{"formula": "RuTi", "sg": "Pm3̄m, #221", "case": "bound F–vacancy pair, with the vacancy on the Ti site,, F next to 1 Ru and 4 Ti, one Ru atom moved from its own site to a site of Ti, including the vacancy's formation, F taken from F2 gas, removed Ti referred to the pure element", "xc": "RPBE on rescaled r2SCAN geometries", "remark": "not checked against measurements", "solution energy E_sol excluding zero-point energy [eV]": 2.33, "zero-point-corrected dissolution energy (zero-point term from r²SCAN) [eV]": 2.36}
{"formula": "interstitial Ni in amorphous InGaZnO₄", "case": "charge +2, Fermi level at mid-gap, mean over cells' lowest sites", "xc": "r2SCAN+rVV10 on r2SCAN geometries", "remark": "not checked against measurements; a learned potential made the glass", "E_sol vs. bulk Ni [eV]": -1.72, "solution energy referenced to the isolated Ni atom [eV]": -6.56}
{"formula": "Ti2N", "sg": "P42/mnm", "case": "Na on Ti's site, rich limits set by the pure elements or spontaneous vacancies, ignoring other compounds", "xc": "optB86b-vdW on r2SCAN geometries", "remark": "not checked against measurements", "dissolution energy of Na from bulk Na (Ti-rich) [eV]": 3.78, "dissolution energy of Na from bulk Na (N-rich) [eV]": 1.60}
{"formula": "interstitial Rh in amorphous As₂Se₃", "case": "charge +1, Fermi level at mid-gap, mean over cells' lowest sites", "xc": "HSE06 on r2SCAN geometries", "remark": "not checked against measurements; a learned potential made the glass; the guest binds to a flaw of the glass in some cells", "solution energy referenced to the isolated Rh atom [eV]": -5.16}